Sb2Se3 (antimony(III) selenide), freestanding sheet, biaxial in-plane strain ε = +1%
functional: MS2
electron affinity: 4.5 eV

ordered Ge0.375Si0.625 (space group Amm2), +4.5% biaxial strain in (001), no Poisson relaxation
functional: r²SCAN
calculated band gap Eg: 0.4 eV

NbZr2Mo3N6 (space group P3m1)
functional: r²SCAN
remark: doubtful
maximum site-projected spin moment: 0.575 μ_B

ScBiAl2O6 (space group R3), +1.6% strain along the [0001] axis, no transverse cell relaxation
functional: PBE
nearest-neighbor distance averaged over all atoms: 1.977 angstrom
d_min(Al–first shell): 1.888 angstrom
d_max from Al to its first coordination shell: 2.022 angstrom

Co2P (dicobalt phosphide) (space group Fm-3m), under biaxial strain of +2.25% in the (001) plane
functional: PET-OMat-S (machine-learned potential)
remark: without LO-TO splitting
maximum zone-center phonon frequency (no LO-TO splitting): 372 1/cm

NbWS3Se (space group P3m1)
functional: optB88-vdW
remark: doubtful: it includes the strain energy of another functional's geometry
ΔHf: -1.0 eV atom⁻¹

Pt3CoGeSi3 (space group Pm)
functional: PET-OMat-S (machine-learned potential)
remark: without LO-TO splitting
maximum zone-center phonon frequency (no LO-TO splitting): 429 1/cm

W6Ag (space group Fmmm)
functional: r2SCAN+rVV10
remark: doubtful: it includes the strain energy of another functional's geometry
ΔHf: 0.2 eV atom⁻¹

matlockite (PbFCl), external pressure of 4 GPa
functional: GLLB-SC
hole effective mass (harmonic mean over directions): 0.869 mₑ

ordered Ge0.75Si0.25 (space group P3m1), uniaxial [1-100] strain of +2.4%
functional: Tersoff (force field)
strain energy Es: 5.600 meV per atom
uniaxial stress σ (positive in tension): 3.404 GPa

Os2B3C (space group Pmn21)
functional: PET-OMat-S (machine-learned potential)
ΔHf: 0.2 eV atom⁻¹

MnS (manganese monosulfide) (space group R-3m), under biaxial strain of +3.6% in the (0001) plane
functional: PBE+U
maximum site-projected spin moment: 4.446 μ_B
experiment: unstrained MnS (α, Fm-3m): ordered moment 5 μB (for Mn, low temperature, neutron diffraction)